Calculated properties

HSE06 hybrid DFT gives CaAgBiS3 (P21/m) a calculated band gap of 2.00 eV.
HSE06 hybrid DFT predicts that CuMgRhF6 (P4_2nm) has a calculated band gap of 1.35 eV.